Computed values

LiZn2GaO4 (space group I-42m), neutral Li vacancy, 32-atom cell by r2SCAN => net spin moment of the cell 1 μB, largest spin moment on one atom 0.175 μB
NaGeBiTe3 (space group P3m1), neutral Bi interstitial, 24-atom cell by r2SCAN (remark: doubtful: the moment doesn't fit the electron count, so bands are partly filled on this k-mesh) => net spin moment of the cell 0.577 μB, largest spin moment on one atom 0.080 μB
YZr3Al8 (space group R3m) by r2SCAN => density of states within about 0.4 eV of the Fermi level 0.367 states/eV per atom
Ta₅Ru(110) surface (space group P4/mmm), 11.3 Å thick film by r2SCAN => density of states within about 0.2 eV of the Fermi level 0.885 states/eV per atom